Simulation summary

reaction of RhCl(CO)2 with HCOOH to form Rh(HCOO)(CO)2 and HCl in the gas phase by PW6B95-D3(BJ)//ωB97X-D3(BJ) (remark: the same calculation in ωB97M-V missed its lab check on transition metals' reaction enthalpies) → heat of reaction ΔH at 298 K -29.4 kJ mol⁻¹
Sr3Ti2O7 in the Ruddlesden-Popper structure, (001) film at -3% biaxial strain, space group Ccce by r2SCAN+rVV10 (remark: not checked against measurements) → O weight at the valence band maximum (VBM) 0.97, CBM Ti fraction 0.95
monoclinic (P21/c) HfO2 with La on 6.25% of the cation sites, Gd on 6.25% of the cation sites and compensating vacancies on 3.12% of the O sites, stress-free, one quasi-random Hf28La2Gd2O62 cell by HSE06 on r2SCAN+rVV10 geometries (remark: not checked against measurements; 4f levels left out) → highest occupied state relative to that of the ferroelectric Pca2_1 phase (anion alignment) 0.01 eV, conduction band minimum relative to that of the polar Pca21 phase (aligned at the anions) -0.47 eV
[CoCl5(H2O)]2− in water, singlet with an octahedral ligand arrangement by ωB97M-V/SMD//B3LYP-D4 with no outer waters (remark: a closed shell was kept, though an open one is lower; a species may have a lower form) → Co charge in Knizia's intrinsic atomic orbital scheme 1.17 e, average Cl ligand charge (IAO) -0.66 e, net charge of the inner-sphere water molecule in the intrinsic atomic orbital basis 0.11 e, most positive IAO partial charge among the hydrogen atoms 0.416 e
non-crystalline HfO2 with 6.7 surface OH groups per square nanometer, reaction HfCp(OMe)3 → Hf(C5H5)(OMe)2* + OMe* (HfCp(OMe)3 = (cyclopentadienyl)trimethoxohafnium), 1.19 nm² supercell by rev-vdW-DF2//r2SCAN+rVV10 (remark: r2SCAN+rVV10 missed its lab check on barriers; a lower path may exist; one patch of a glass that a learned potential made) → activation barrier from the adsorbed state 1.32 eV, ΔE‡ relative to the separated reactants -0.96 eV
amorphous In-Ga-Zn-O (In:Ga:Zn = 3:1:2), H on metal at interstitial H (charge -1) by LAK on r2SCAN geometries (remark: such values missed their lab check, which had only other elements; a learned potential made the glass; some sites aren't minima in HSE06; some sites include a lasting rearrangement of the glass; most sites probably have a lower form) → mean magnitude of the ²H quadrupolar coupling constant C_Q over 22 sites 0.061 MHz, unsigned quadrupolar coupling C_Q of the ²H nucleus, lowest value among 22 sites 0.027 MHz, maximum magnitude of the ²H quadrupolar coupling constant C_Q over 22 sites 0.082 MHz, site-to-site variation in the absolute ²H quadrupole coupling constant C_Q (1σ, 22 sites) 0.013 MHz, size of the quadrupole coupling C_Q of ²H (mean over the 3 sites where it's bonded to 1 In) 0.060 MHz, size of the quadrupole coupling C_Q of ²H (mean over the 4 sites where it's bonded to 1 In and 1 Ga) 0.070 MHz
the gas-phase dissociation WOCl4(SMe2)⁺ (in loosely held pieces) → WCl4(SMe2)⁺ + O by ωB97M-V//ωB97X-D3(BJ) (remark: not checked against measurements; DFT may falsely share the charge between the ion's pieces) → dissociation energy at 0 K 4.27 eV
baddeleyite (ZrO2), substitutional titanium impurity at the zirconium site (Ti_Zr), charge-state-specific ground-state geometry by r²SCAN (remark: not checked against measurements) → lowest eigenvalue of the elastic dipole tensor in charge state 0 (positive for lattice expansion) -9.9 eV, second-largest principal component of the elastic dipole tensor for charge state 0 (positive if the defect expands the lattice) -6.6 eV, largest principal value of the elastic dipole tensor in charge state 0 (positive for lattice expansion) -4.7 eV
rs-AlN with 18.8% Ge and 6.25% charge-compensating vacancies on the cation sites, zero pressure, one Al36Ge9N48 SQS by HSE06 on r2SCAN+rVV10 geometries (remark: not checked against measurements) → ΔE_v relative to wurtzite (anion alignment) -0.37 eV, conduction band edge position relative to the wurtzite conduction band edge, aligned at the anions -0.38 eV
Si2N2O (Cmc21), vacancy of Si, net spin 0 μB at charge -2 and 1 μB at charge -3, in a metastable form at charge -3 by HSE (remark: a lower electronic state was found; one vibration describes it poorly; such values missed their lab check) → electron–phonon coupling strength (Huang–Rhys factor) in charge state -2, from the geometry of charge state -3 32, effective phonon energy ħΩ in charge state -2, along the -2/-3 configuration coordinate 75 meV, electron–phonon coupling strength (Huang–Rhys factor) in charge state -3, from the geometry of charge state -2 100, effective phonon energy ħΩ in charge state -3, along the -2/-3 configuration coordinate 32 meV
wurtzite ZnO with Be on 25% of the cation sites, (0001) film at -2% biaxial strain, one quasi-random Zn36Be12O48 cell by DFT-LDA (remark: not checked against measurements) → lattice parameter a 2.993 Å, c-axis lattice parameter 5.025 Å
clean (111) surface of copper, tetraisopropoxohafnium adsorbed on a full inhibitor layer of butanethiol (bound by BuSH → C4H9S* + ½ H2; 6.1 per nm²), 1.48 nm² supercell by r2SCAN+rVV10 → nearest molecule-to-inhibitor H-H distance 2.23 Å, vertical distance of the precursor's Hf above the undisturbed layer's highest heavy atom 3.8 Å, net charge of the adsorbed molecule by Bader charge analysis 0.00 e